Simulation summary

clean (0001) surface of ruthenium in comparison with amorphous HfO2 bearing 6.7 OH per square nanometer, initial uptake of tetrakis(tert-butoxo)hafnium after the inhibitor 3-hexyne (100 Pa; a layer with a one-molecule gap in each cell wherever it stays), precursor at 10 Pa by transition-state theory on optB88-vdW//r²SCAN+rVV10 (no better than guessing on published processes) (remark: r2SCAN+rVV10 missed its lab check on sticking probabilities; first steps on ideal surfaces, not a film's selectivity; one patch of a glass that a learned potential made; this approach missed its lab check on selectivity; uptake on Ru(0001) is rough) → log10 of the uptake rate on Ru(0001) over that on HfO2 (150 °C) -14.4, log10 of the uptake rate on Ru(0001) over that on HfO2 (250 °C) -13.5, log10 of the uptake rate on Ru(0001) over that on HfO2 (350 °C) -12.8